Calculated properties

[rev-vdW-DF2] InGa2P3 (I-4m2, tetragonal), ε_[100] = -2.4%, uniaxial: volume per atom = 22.3 Å³/atom
[LAK] Ga4AlBi5 (I-4, tetragonal) (remark: doubtful): density of states N(E) averaged over approximately E_F ± 0.2 eV = 0.025 states/eV per atom